## ZB GaAs, Re_{Ga}, lowest-energy configuration for each charge state
DD-r2SCAN results
one third of the trace of the isotropic elastic dipole tensor, Tr(P)/3, in the +1 charge state with the Fermi energy at the valence-band edge (positive if the defect expands the lattice): 0.8 eV

## cubic ZnSe, Ge_{Zn}, lowest-energy configuration for each charge state
DD-r2SCAN results
remark: not checked against measurements
one third of the trace of the isotropic elastic dipole tensor, Tr(P)/3, in the +1 charge state with the Fermi energy at the valence-band edge (positive if the defect expands the lattice): 4.9 eV